C (space group Fd-3m), Be on C's site, charge +1, spin 3/2, about Td symmetry, nucleus: C with 4 C at 1.53 to 1.55 Å, 3.9 Å from the atom with the most spin, mean of 12 alike | r²SCAN on HSE06 geometries (remark: in a test radical the isotropic part was over 25% off the all-electron value) | A_iso(¹³C) 4.93 MHz | dipolar part of the ¹³C hyperfine interaction, (A∥ − A_iso)/2 1.68 MHz
4H-silicon carbide (space group P63mc), Be–P complex (Be_Si–P_Si), 4H polytype, charge 0, spin 1/2, on the hexagonal site of Si and the quasi-cubic site of Si, about C1 symmetry, nucleus: C with 3 Si at 1.86 Å, with the most spin | r²SCAN on HSE06 geometries (remark: in a test radical the isotropic part was over 25% off the all-electron value) | A_iso(¹³C) 107 MHz | dipolar part of the ¹³C hyperfine interaction, (A∥ − A_iso)/2 51.5 MHz